{"compound": "NbWS3Se", "space_group": "P3m1", "system": "Br dopant on a S site (site 2 of 3), substitution level 1/12", "method": "PBE+D3(BJ)", "lattice constant a [Å]": 3.262, "lattice constant c [Å]": 12.11, "mean distance from the doped site to its 3 nearest neighbours [Å]": 2.596, "change in volume per atom [%]": -0.078}
{"compound": "Cu3Au-type Pt3Pb", "system": "Al dopant on a Pb site, substitution level 1/8", "method": "DFT-PBEsol", "lattice constant a [Å]": 4.046, "mean distance from the doped site to its 12 nearest neighbours [Å]": 2.773, "change in volume per atom [%]": -1.605}
{"compound": "indium oxide", "space_group": "C2/m", "lab value": "In2O3 (bcc, Ia-3): density 7.18 g/cm³", "method": "DFT (r2SCAN)", "lattice constant a [Å]": 12.14, "lattice constant b [Å]": 3.313, "lattice constant c [Å]": 6.876, "density [g/cm³]": 6.949, "mean distance to the nearest neighbour [Å]": 2.090, "β of the conventional cell [°]": 106.3}
{"compound": "Cu2GaBi", "space_group": "P-6m2", "method": "DFT-PBEsol", "lattice constant a [Å]": 4.072, "lattice constant c [Å]": 5.014, "density [g/cm³]": 9.360, "mean distance to the nearest neighbour [Å]": 2.519, "shortest distance between two atoms [Å]": 2.372}